Calculated properties

Within r²SCAN+rVV10, an interstitial Pd atom (Pd(i)) in 2H-WS2 (P6_3/mmc) is found to have a r_min(Pd–S), charge state q = 0 of 2.20 angstrom.